Within DFT (r2SCAN), Nb2Pd (space group Fmmm) is found to have a volumetric mass density of 9.64 g/cm³, a cohesive energy of 5.90 eV per atom and a total DOS at the Fermi energy of 0.661 per eV per atom.
Within r2SCAN+rVV10, HfLi₂S₃ (space group R3̄) is found to have a volumetric mass density of 4.55 g/cm³, an E_hull (compound itself excluded from the hull) of 22 meV per atom and a cohesive energy of 4.92 eV per atom.
CsPoF₅ (space group P4mm) was studied in DFT (r2SCAN), where its volumetric mass density equals 4.35 g/cm³ and its cohesive energy equals 3.58 eV per atom.
Within DFT (r2SCAN), Ta₃CAs (space group Cmcm) is found to have a volumetric mass density of 14.27 g/cm³, an E_hull (compound itself excluded from the hull) of 111 meV per atom, a cohesive energy of 7.43 eV per atom and a total DOS at the Fermi energy of 0.39 per eV per atom.
Within DFT (r2SCAN), Al₂MgS₄ (space group R3̄m) is found to have a volumetric mass density of 2.32 g/cm³, an E_hull (compound itself excluded from the hull) of 27 meV per atom and a cohesive energy of 4.33 eV per atom.
Within r2SCAN+rVV10, MgNaH₃ (space group Pnma) is found to have a volumetric mass density of 1.54 g/cm³, an E_hull (compound itself excluded from the hull) of -21 meV per atom and a cohesive energy of 2.30 eV per atom.
ZrTi3H4 (space group Pmmm) was studied in DFT-PBEsol, where its volumetric mass density equals 4.76 g/cm³ and its total DOS at the Fermi energy equals 0.58 per eV per atom.
BiNaCs₂Cl₆ (space group P3̄m1) was studied in r2SCAN+rVV10, where its volumetric mass density equals 3.79 g/cm³, its E_hull (compound itself excluded from the hull) equals 28 meV per atom and its cohesive energy equals 3.22 eV per atom.